CsTlHfF6 [P312]
functional: GGA-PBEsol
average volume per atom: 23.7 Å³ per atom

OSe2W [P4/mmm]
functional: HSE06 hybrid DFT
average volume per atom: 22.8 Å³ per atom